Calculated properties

At the r²SCAN+rVV10 level, the reaction O-Ti(NMe2)3* + H2O → O-Ti(NMe2)2(OH)* + HNMe2 (co-reactant's ligand exchange; following O-H* + Ti(NMe2)4 → O-Ti(NMe2)3* + HNMe2; the grafted Ti is bonded to two O and one OH of the surface) on a-Ta2O5 with 4.7 OH/nm² (1.27 nm² cell) (remark: one patch of a glass that a learned potential made; other bonds change too) shows a TS distance between the Ti and O atoms that become bonded of 5.32 Å, a TS distance between the H and O atoms that become bonded of 1.98 Å, a TS distance between the H and N atoms that become bonded of 1.44 Å, a TS bond length of the shorter of the two O–H bonds that are cleaved of 0.97 Å, a TS bond length of the longer of the two O–H bonds that are cleaved of 1.10 Å and a transition-state interatomic distance of the Ti–N bond broken in the reaction of 2.03 Å.
At the r²SCAN+rVV10 level, the reaction TiCl4 → TiCl3* + Cl* (dissociative adsorption) on bare β-Ga2O3(010) surface (1.37 nm² cell) (remark: other bonds change too; the saddle covers only a later part of the step) shows a TS distance between the Ti and O atoms that become bonded of 1.89 Å, a TS distance between the Cl and Ga atoms that become bonded of 2.18 Å, a transition-state interatomic distance of the Ti–Cl bond broken in the reaction of 3.04 Å and a lower bound on the imaginary frequency of the transition state of 64 cm-1.